First-principles data

Compound  Symmetry  Case  Theory  Result
α-La2W2O9  -  substitutional selenium impurity at the tungsten site (Se_W) (5-fold site), on 1 of 4 sublattice sites  hybrid DFT (HSE06)  calculated widest gap near the Fermi level 4.998 eV; calculated gap between filled and empty levels 4.998 eV
monoclinic Cd7HgS7Se  No. 8  substitutional aluminum impurity at the cadmium site (Al_Cd) (site 4 of 5), on 1 of 14 sublattice sites  DFT (r2SCAN)  calculated widest gap near the Fermi level 1.155 eV; calculated gap between filled and empty levels 0.000 eV
trigonal Sn2GeSeTe2  No. 156  -  hybrid DFT (HSE06)  calculated widest gap near the Fermi level 0.571 eV; calculated gap between filled and empty levels 0.571 eV
RbAuHgS2  P-1  As substituting for S, 1 in 12  HISS  calculated widest gap near the Fermi level 1.766 eV; calculated gap between filled and empty levels 0.890 eV; largest spin moment on one atom 0.254 μB